First-principles data

| compound | symmetry | system | theory | remark | result |
|---|---|---|---|---|---|
| Ti6Sn4W3MoO32 (1-12) surface | #1 | - | band alignment in G0W0 (on r²SCAN's bands) | from the mean of two faces 0.3 eV apart; a learned potential puts a cut that couldn't be used 0.34 J/m² lower | ionisation energy by G0W0 8.99 eV; electron affinity by G0W0 at the most stable face 5.20 eV |
| HgCdZn(SH)S2Cl (001) surface | #11 | - | band alignment in G0W0 (on r²SCAN's bands) | - | ionisation energy by G0W0 8.13 eV; electron affinity by G0W0 5.26 eV |
| Ga4O5F2 | C2/m | (100) surface | band alignment in G0W0 (on r²SCAN's bands) | - | ionisation energy by G0W0 9.46 eV; electron affinity by G0W0 4.24 eV |
| RbNb3O7(O2) | C2/m | (100) surface | G₀W₀@r²SCAN, with the vacuum from r²SCAN | - | ionisation energy by G0W0 5.80 eV; electron affinity by G0W0 1.68 eV |
| FrAc2SbTe2 (0001) surface | #164 | - | band alignment in G0W0 (on r²SCAN's bands) | - | ionisation energy by G0W0 2.64 eV; electron affinity by G0W0 at the most stable face 0.95 eV |
| LiTlBaMg(PO4)2(SO4) | #147 | (0001) facet | band alignment in G0W0 (on r²SCAN's bands) | - | ionisation energy by G0W0 9.12 eV; electron affinity by G0W0 at the most stable face 4.31 eV |
| Cs10Mg7Zn3As10 (001) surface | #115 | - | band alignment in G0W0 (on r²SCAN's bands) | - | ionisation energy by G0W0 2.05 eV; electron affinity by G0W0 at the most stable face 0.52 eV |